Calculated properties

* H-covered AlN(0001)-(2×2) surface with N adatoms, neutral Sc atom on Al's site, slab model with a 1.00 nm² lateral cell: HSE06-D3(BJ)//r²SCAN+rVV10 (remark: r2SCAN+rVV10 missed its lab check) segregation energy from the fifth atomic layer to the top atomic layer (a covered site) (negative if favourable) 0.37 eV, segregation energy from the fifth atomic layer to the top atomic layer (a site that bears an adatom) (negative if favourable) -1.09 eV, E$_{seg}$ (atomic layer 5 → 3, negative if favorable) -0.89 eV
* H-covered GaN(0001)-(2×2) surface with N adatoms, neutral Sc atom on Ga's site, slab model with a 1.05 nm² lateral cell: rev-vdW-DF2//r²SCAN+rVV10 (remark: r2SCAN+rVV10 missed its lab check) segregation energy from the fifth atomic layer to the top atomic layer (a covered site) (negative if favourable) 0.70 eV, segregation energy from the fifth atomic layer to the top atomic layer (a site that bears an adatom) (negative if favourable) -0.62 eV, E$_{seg}$ (atomic layer 5 → 3, negative if favorable) -0.59 eV
* GaN(0001):H, neutral Al atom on Ga's site, H on 3 of every 4 surface atoms, 1.05 nm² slab cell: RPBE//r²SCAN+rVV10 (remark: r2SCAN+rVV10 missed its lab check) segregation energy from the fifth atomic layer to the top atomic layer (a covered site) (negative if favourable) 0.57 eV, segregation energy from the fifth atomic layer to the top atomic layer (a threefold site) (negative if favourable) 0.39 eV, E$_{seg}$ (atomic layer 5 → 3, negative if favorable) 0.00 eV
* H-covered GaN(0001)-(2×2) surface with N adatoms, neutral Ca atom on Ga's site, slab model with a 1.05 nm² lateral cell: RPBE//r²SCAN+rVV10 (remark: r2SCAN+rVV10 missed its lab check; includes a rearrangement of the surface; other bonds change too; the polar slab has an unscreened field) segregation energy from the fifth atomic layer to the top atomic layer (a covered site) (negative if favourable) -0.99 eV
* H-covered GaN(0001)-(2×2) surface with N adatoms, neutral Be atom on Ga's site, slab model with a 1.05 nm² lateral cell: RPBE//r²SCAN+rVV10 (remark: r2SCAN+rVV10 missed its lab check; may include the trapping of the dopant's carrier; the polar slab has an unscreened field) segregation energy from the fifth atomic layer to the top atomic layer (a covered site) (negative if favourable) 0.23 eV
* H-covered AlN(0001)-2×2 with N adatoms, neutral Y atom on Al's site, 1.00 nm² cell: RPBE//r²SCAN+rVV10 (remark: r2SCAN+rVV10 missed its lab check) segregation energy from the fifth atomic layer to the top atomic layer (a covered site) (negative if favourable) -0.19 eV, segregation energy from the fifth atomic layer to the top atomic layer (a site that bears an adatom) (negative if favourable) -2.13 eV, segregation energy from the fifth atomic layer to the third atomic layer (negative if favourable) -1.85 eV
* H-covered GaN(0001)-2×2 with N adatoms, neutral Y atom on Ga's site, 1.05 nm² cell: RPBE//r²SCAN+rVV10 (remark: r2SCAN+rVV10 missed its lab check) segregation energy from the fifth atomic layer to the top atomic layer (a covered site) (negative if favourable) 0.33 eV, segregation energy from the fifth atomic layer to the top atomic layer (a site that bears an adatom) (negative if favourable) -1.43 eV, E$_{seg}$ (atomic layer 5 → 3, negative if favorable) -1.39 eV
* H-covered GaN(0001)-2×2 with N adatoms, neutral Zn atom on Ga's site, 1.05 nm² cell: r²SCAN+rVV10 (remark: this method missed its lab check; the polar slab has an unscreened field) segregation energy from the fifth atomic layer to the top atomic layer (a covered site) (negative if favourable) 0.18 eV, E$_{seg}$ (atomic layer 5 → 3, negative if favorable) -0.41 eV